Calculated properties

Q: What does r2SCAN+U give for Na₄MgFe₃P₄O₁₆ (space group #2)?
A: The calculated band gap is 3.4 eV.

Q: What does r2SCAN give for the (010) surface of ZnInGaGeAs4 (space group Pc)?
A: The ionization energy is 5.1 eV.

Task: estimate the r2SCAN result for the (100) surface of Y4C3 (space group I-43d) (remark: may be polar).
Answer: surface energy 1.6 J/m2

Q: What does r2SCAN give for ScMn₃O₆ (space group #1)?
A: The bulk modulus is 187 GPa.

Task: estimate the r2SCAN result for ScAl2N3 (space group Cmc21).
Answer: hydrostatic piezoelectric coefficient 5.6 pC/N, least principal strain coefficient in a field along the polar axis -7.5 pC/N, largest piezoelectric shear coefficient 21.5 pC/N, largest coupling of a shear thickness vibration 21.8 % and sensing figure of a clamped film 15.3 GV/m

Q: What does r2SCAN give for KTaTe3 (space group Pnma)?
A: The energy of formation is -0.7 eV/atom.

Task: estimate the r2SCAN result for Re₆CaSi₄ (space group #187).
Answer: energy of formation -0.2 eV/atom

Task: estimate the r2SCAN+U result for WO₃ (space group #14) (temperature: 300).
Answer: lattice thermal conductivity along c at 300 K by the Boltzmann equation in r2SCAN+U 6.03 W/(m K)

Q: What does r2SCAN give for NbNCl (space group #59)?
A: The width of the clear window above the lowest plasmon is 0.46 eV, the width of the hyperbolic range of photon energy is 2.22 eV, the chroma C* is 34, the lightness L* is 71, the redness a* is -8 and the yellowness b* is 33.

Task: estimate the r2SCAN result for La6Al14Sn20Sb19 (space group P-3m1).
Answer: bulk modulus 50 GPa

Task: estimate the r2SCAN+U result for W4SiO12 (space group C2/c).
Answer: energy above competing phases 89 meV/atom

Task: estimate the r2SCAN result for the (105) surface of Al₂Ru₃Mo₅ (space group #123).
Answer: work function 4.7 eV

Task: estimate the r2SCAN result for Nb₃B₂ (space group #127).
Answer: phonon-limited resistivity at 300 K along the best direction in r2SCAN, with any correction for spin-orbit coupling 6.50 μΩ cm

Task: estimate the HSE06 result for Al₂Cd₃MgNa₂Te₈ (space group #1).
Answer: energy of formation -0.7 eV/atom

Task: estimate the r2SCAN result for TiScN₂ (space group #194).
Answer: shear modulus 159 GPa and Young's modulus 392 GPa

Task: estimate the strained cells' stresses (r2SCAN) result for BeCdSi2P4 (space group I-4).
Answer: longitudinal modulus, as AMSET was given it 164 GPa